First-principles data

formula & space group & method & volume [Å³/atom] \\
\hline
MnNiAs & Pmm2, no. 25 & GGA-PBEsol & 13 \\
HfVO$_4$ & Cmmm, no. 65 & SevenNet-0 (machine-learned potential) & 12 \\